First-principles data

| Crystal | Case | Method | Remark | ¹⁷O quadrupolar coupling constant C_Q [MHz] |
|---|---|---|---|---|
| amorphous InGaZnO₄ with a low mass density of 5.53 g cm⁻³ | O atom (bonded to 1 Ga and 3 Zn; 2.73 Å from the defect) at an O vacancy holding two H (charge 0; as two H on metals; the missing O was bonded to 1 In, 1 Ga and 1 Zn; nearest metals Zn at 2.6 Å, In at 2.6 Å, Ga at 2.7 Å, Zn at 2.9 Å and Zn at 3.2 Å) | HSE06 on r²SCAN geometries | such values missed their lab check; a learned potential made the glass | -2.03 |